DFT results

1. ThSe (space group I41md): r2SCAN+rVV10 net magnetization 0.00 μ_B/atom
2. W3SbSe5 (space group Cm): r2SCAN+rVV10 formation enthalpy -0.39 eV/atom
3. F<sub>48</sub>GeIn<sub>7</sub>PbSc<sub>7</sub> (space group P1): r2SCAN0 ρ 3.86 g/cm3
4. SnGeSiO6 (space group P42nm): HSE calculated band gap 4.13 eV
5. AuCaCoPt<sub>4</sub>Sn (space group Pmmn), (001) facet: r²SCAN (remark: on (001), with the saddle 0.37 eV below the gas) dissociative adsorption barrier of gas-phase H<sub>2</sub>O (r2SCAN) 0.00 eV
6. Sc2HfPt3SnSb2 (space group P-4m2): HSE calculated lowest direct bandgap 1.00 eV, calculated band gap with SOC 0.86 eV
7. Al<sub>3</sub>Cu<sub>4</sub>NiS<sub>8</sub> (space group P-4): r²SCAN (remark: the magnetic order is undecided) net magnetization 0.00 μ_B/atom
8. Ba<sub>2</sub>GeSr<sub>2</sub>Te<sub>2</sub> (space group I-4): r2SCAN+rVV10 (remark: with spin-orbit coupling) decomposition energy (negative if stable) 61 meV/atom
9. Zr2Ta4C5 (space group C2/m): r²SCAN bulk modulus B 257 GPa
10. Ge<sub>6</sub>La<sub>5</sub>Th<sub>3</sub> (space group R3), (3-1-21) facet: r²SCAN surface formation energy 1.08 J/m²
11. Al<sub>2</sub>S<sub>4</sub>Sr (space group I422): an estimate of Ce³⁺'s light (r2SCAN+U ΔSCF and a learned potential's force constants) predicted Stokes shift ΔS of the Ce³⁺ activator 0.06 eV, estimated spectral width of each of the two luminescence bands of trivalent cerium at 300 K 92 meV
12. Ge<sub>12</sub>Sb (space group C2/m), (001) facet: r2SCAN+rVV10 surface formation energy 0.37 J/m²